* In5GaTe5Se, atomically thin sheet: SevenNet-0 (machine-learned potential) mixing energy relative to isostructural In5GaSe6 and In5GaTe6 sheets 10.24 meV atom⁻¹